With DFT-r2SCAN, we obtain for Co₂Ni₃PtSi₆ (#6) an electronic density of states near the Fermi level (within about 0.4 eV) of 0.255 states/eV per atom.
With DFT-PBEsol, we obtain for MgRuCo2C (P4/mmm) (-1.5% biaxial strain in the (001) plane) an atomic volume of 11.1 A^3/atom.
Calculations on monoclinic Cu₂SiS₃ with DFT-HSE06 yield an electron band mass of 0.28 m₀.
With PET-OMat-S (machine-learned potential), we obtain for NbNiSi3 (Cmmm) an atomic volume of 14.4 A^3/atom.
Calculations on ordered K₀.₅Li₁.₅S (#166) with vdW-DF-C09 yield an elastic Debye temperature θD of 374.0 K.
Calculations on bismuth phosphate (#63) with DFT (LDA) (remark: doubtful: it includes the strain energy of another functional's geometry) yield a formation energy of -2.14 eV atom⁻¹. In experiments on BiPO4 (monoclinic, P21/c), the formation enthalpy is -1173 kJ/mol.
Calculations on In₂SbTe₃ (#164) with HSE03 yield a calculated bandgap energy of 0.00 eV.
Calculations on C₄Se₆ (#14) (at 2 gigapascals) with PBE0 yield a calculated minimum direct band gap of 2.356 eV.